Simulation summary

According to WC, the (111) Mn3Ge surface (space group Pm-3m, #221) (6.2 Å film) has a magnetization M of 1.4 Bohr magnetons per atom.
According to GGA-PBEsol, the (110) B2 CoFe surface (6.0 Å film) has a magnetization M of 2.3 Bohr magnetons per atom.
According to GGA-PBEsol, CoRu (space group R-3m, #166) (remark: doubtful) has a magnetization M of 0.4 Bohr magnetons per atom.
According to GGA-PBEsol, a (001)-oriented film of Fe (about 8 Å thick, with Co for the outermost Fe) (remark: doubtful: the cells may be in different spin or electronic states, so their differences needn't come from the stated change) has a magnetization M of 2.2 Bohr magnetons per atom.
At the GGA-PBE level, the (001) surface of Fe3Ni2 (space group C2/m) (11.0 Å film) shows a magnetization M of 1.9 Bohr magnetons per atom.
According to GGA-PBEsol, the (11-20) surface of AgCrSe2 (space group R3m) (3.8 Å film) has a magnetization M of 0.8 Bohr magnetons per atom.
At the GGA-PBEsol level, the (010) surface of Fe6Co5Ni (space group Cmmm) (17.8 Å film) shows a magnetization M of 2.1 Bohr magnetons per atom.
According to revPBE, the (110) surface of Fe2CoCu (space group Pmmm) (8.3 Å film) has a magnetization M of 1.7 Bohr magnetons per atom.